We ran a mean-field microkinetic model on optB88-vdW//rev-vdW-DF2 (worse than guessing on published processes) on thermal ALD of MoSi2 on Si-terminated hexagonal MoSi2(10-11) from MoO2Br2, then SiHCl3, then H2 (doses: 10 Pa for 2 s then 100 Pa for 10 s then 100 Pa for 10 s, with 5 s purges) (remark: this model missed its lab check; some by-products' volatility is assumed; saturation is unsure, as dense layers rebuild the surface; no growth of MoSi2, with solid SiO2 favoured; that may be false, as this functional puts deposition too far uphill) and found that its net Mo growth per cycle (100 °C) is 0.00 atoms/nm², its net Si growth per cycle (100 °C) is 0.00 atoms/nm², its net Mo growth per cycle (200 °C) is 0.00 atoms/nm², its net Si growth per cycle (200 °C) is 0.00 atoms/nm², its net Mo growth per cycle (300 °C) is 0.00 atoms/nm² and its net Si growth per cycle (300 °C) is 0.00 atoms/nm².

We ran a mean-field microkinetic model on r²SCAN+rVV10//rev-vdW-DF2 (worse than guessing on published processes) on thermal ALD of Mo on Mo(110) from Mo(C6H6)(CO)3, then CH3CH(CH3)OH (doses: 10 Pa for 2 s then 100 Pa for 10 s, with 5 s purges) (remark: this model missed its lab check; the model has no sink for the precursor's carbon, so any that stays limits growth; no growth of Mo, with solid C favoured; that may be false, as this functional puts deposition too far uphill; the precursor alone deposits more if its residues can form a compound) and found that its net Mo growth per cycle (400 °C) is 0.0091 atoms/nm².

When thermal ALD of Mo5Si3 on Si-terminated Mo5Si3(110) from MoOCl4, then SiH2Cl2 (doses: 10 Pa for 2 s then 100 Pa for 10 s, with 5 s purges) is calculated with a mean-field microkinetic model on r²SCAN+rVV10//rev-vdW-DF2 (worse than guessing on published processes) (remark: this model missed its lab check; some by-products' volatility is assumed; saturation is unsure, as dense layers rebuild the surface; no growth of Mo5Si3, with solid SiO2 favoured; that may be false, as this functional puts deposition too far uphill), the net Mo growth per cycle (400 °C) is 0.00 atoms/nm² and the net Si growth per cycle (400 °C) is 0.00 atoms/nm².